Simulation summary

We ran DFT (r2SCAN) on N8 Nb7 Ti1 (Cmmm) and found that its volume is 10.6 Å³/atom. When Nb1 O8 Ti2 V1 (Cmm2) (at 12 GPa) is calculated with DFT (PBEsol), the volume is 10.1 Å³/atom. When Cd1 Co2 Mg1 O4 (Pm) is calculated with DFT (PBE) (remark: not the ground state), the volume is 13.2 Å³/atom. We ran PET-OMat-S (machine-learned potential) on Fe1 Ni2 Pt1 (Pmmm) (+2.4% biaxial strain in the (001) plane) and found that its volume is 12.8 Å³/atom.